Simulation summary

Calculations on SrN (strontium mononitride) (C2/m, No. 12) with DFT-r2SCAN yield a density of 3.95 g/cm³, an energy relative to competing phases of -11 meV/atom and a cohesion energy of 3.97 eV per atom.
With r²SCAN+rVV10, we obtain for KNO (Imm2) a density of 2.04 g/cm³, an energy relative to competing phases of 121 meV/atom and a cohesion energy of 3.66 eV per atom.
With DFT-r2SCAN, we obtain for LaAu₃C₃ (P-3m1, No. 164) a density of 10.37 g/cm³, an energy relative to competing phases of 55 meV/atom, a cohesion energy of 5.68 eV per atom and a D(EF) of 0.20 per eV per atom.
Calculations on NaAlH₄ (sodium aluminium hydride) (P2₁/c, No. 14) with DFT-r2SCAN yield a density of 1.49 g/cm³ and a cohesion energy of 2.52 eV per atom. Experiment gives NaAlH4 (phase not stated) a density of 1.28 g/cm³ (experimental density, tetragonal).